Computed values

cuprite (Cu2O), P = 12 GPa; DFT-r2SCAN; a: 4.147 angstrom; calculated density: 6.663 g/cm3; mean nearest-neighbor separation: 1.796 angstrom; shortest bond length from O to its first coordination sphere: 1.796 angstrom; longest O–X distance (X = first-shell neighbor): 1.796 angstrom; dilatation ΔV/V: -7.542 % [expt.: Cu2O (cubic, Pn-3m) at ambient pressure: a = 4.26 Å, density = 6 g/cm³]
ReP2 (space group P63/mmc); PET-OMAD-S (machine-learned potential); formation energy from the elements: 0.10 eV per atom
B1 ScAs; DFT-PBEsol (remark: without LO-TO splitting); ω_max(Γ): 248 cm^-1
Al (space group I4_1/amd, no. 141); DFT-r2SCAN (remark: doubtful: the cell is unstable against strain in DFT); single-crystal elastic constant C11: -1781 GPa; single-crystal elastic constant C12: 1947 GPa; single-crystal elastic constant C13: 26.97 GPa; single-crystal elastic constant C33: 146.5 GPa; single-crystal elastic constant C44: -42.79 GPa
InAlP2 (space group P3m1, no. 156), -3% biaxial strain parallel to (0001); GFN1-xTB (tight binding); volume per atom: 22.8 Å³ per atom
CdZnS2 (space group P-4m2, no. 115), +2.4% biaxial strain parallel to (001); RPBE; strain energy: 4.991 meV/atom; avg. in-plane stress (+ = tension): 1.413 GPa
YLu3Pt4Sb4 (space group P-43m, no. 215); DFT (LDA); alloy formation enthalpy from the F-43m parent compounds YPtSb and LuPtSb: 0.831 meV/atom
β-HgS; DFT-PBEsol; a: 5.889 angstrom; calculated density: 7.566 g/cm3; mean nearest-neighbor separation: 2.550 angstrom; average bond length from Hg to its 4 closest atoms: 2.550 angstrom [expt.: a = 5.852 Å (β), density = 7.73 g/cm³ (β (black), powder)]